Au-Cu compound Au3Cu in #221, substitutional bismuth on the gold site (Bi_Au), substituted fraction x = 1/24; HSE; substitution energy E_sub: 0.79 eV
silver niobium sulfide Ag3NbS4 in #215, substitutional cadmium on the silver site (Cd_Ag), substituted fraction x = 1/12; WC; substitution energy E_sub: 0.51 eV